PBEsol gives SnHf2SiO8 (C2/m) a bulk elastic modulus of 218 GPa.

r2SCAN gives orthorhombic AgAl₃ (Cmcm, no. 63) a bulk elastic modulus of 95 GPa.

PET-OMat-S (machine-learned potential) gives orthorhombic IrRuCu₂Al₄ (Cmm2, no. 35) a bulk elastic modulus of 166 GPa.

PBEsol predicts that hexagonal Ta₂Nb₃CN₄ (P-6m2, no. 187) has a bulk elastic modulus of 335 GPa.

PBEsol predicts that tetragonal Pb₃ZnS₄ (P4/mmm, no. 123) has a bulk elastic modulus of 55 GPa.

LDA gives hexagonal BaCdOSe (P6₃mc, no. 186) a bulk elastic modulus of 57 GPa.

rVV10 predicts that SrPbCl2I2 (P-1) has a bulk elastic modulus of 23 GPa.

PBEsol predicts that tetragonal WNi₃Ga₂ (P4/mmm, no. 123) has a bulk elastic modulus of 209 GPa.

PET-MAD-S 1.6 (machine-learned potential) predicts that cubic YPdLi₄ (F-43m, no. 216) has a bulk elastic modulus of 40 GPa.

MACE-MPA-0 (machine-learned potential) predicts that trigonal Zn₅S₄Te (P3m1, no. 156) has a bulk elastic modulus of 60 GPa.

PET-MAD-S 1.6 (machine-learned potential) gives tetragonal HfTiAl₂ (P4/mmm, no. 123) a bulk elastic modulus of 115 GPa.

PBEsol predicts that Cs2AuBr (P4/mmm) has a bulk elastic modulus of 15 GPa.

PBEsol gives monoclinic MgHg₂Be₃S₆ (Cm, no. 8) a bulk elastic modulus of 74 GPa.

PBEsol gives monoclinic La₃CuO₆ (P2/m, no. 10) a bulk elastic modulus of 130 GPa.

SevenNet-l3i5 (machine-learned potential) gives Tl2SnPbBr6 (R3) a bulk elastic modulus of 9 GPa.

PBEsol gives CoNiCu (Imm2) a bulk elastic modulus of 210 GPa.

PBEsol gives orthorhombic manganese diantimonide (Pnnm, no. 58) a bulk elastic modulus of 104 GPa.

SevenNet-l3i5 (machine-learned potential) predicts that cubic Hf₃ZrCN₃ (Pm-3m, no. 221) has a bulk elastic modulus of 261 GPa.

PET-OMat-S (machine-learned potential) predicts that monoclinic Hg₂MgSeTe₂ (Cm, no. 8) has a bulk elastic modulus of 36 GPa.

MACE-MPA-0 (machine-learned potential) predicts that hexagonal Ti₂AlO (P6₃/mmc, no. 194) has a bulk elastic modulus of 167 GPa.

HSE06 gives orthorhombic Zr₂AuGa (Pmmm, no. 47) a bulk elastic modulus of 128 GPa.

AM05 predicts that orthorhombic IrNi (Pmmn, no. 59) has a bulk elastic modulus of 307 GPa.

LDA predicts that cubic Cu₃AsSe₄ (P-43m, no. 215) has a bulk elastic modulus of 80 GPa.

r2SCAN predicts that Al2B4N5P (R3) has a bulk elastic modulus of 219 GPa.